Simulation summary

Q: What does HSE03 give for the (11-20) facet of cesium hexafluoroplatinate(IV) (P-3m1, #164) (9.3 Å film)?
A: The ionisation energy is 7.4 eV.

Q: What does BEEF-vdW give for a neutral Mn vacancy in MnRh (Pm-3m) (32-atom cell, Mn-rich) (remark: doubtful: it includes the strain energy of another functional's geometry)?
A: The ΔEf is 1.7 eV.

Task: estimate the r2SCAN+D3(BJ) result for Cd_In (site 3 of 3) in Ga1 In3 Se4 (P-1, #2) (1 in 12) (remark: doubtful: it includes the strain energy of another functional's geometry).
Answer: substitutional energy 0.9 eV

Task: estimate the DFT-HSE06 result for Ta3V2C5 (C2/m).
Answer: calculated energy band gap 0.0 eV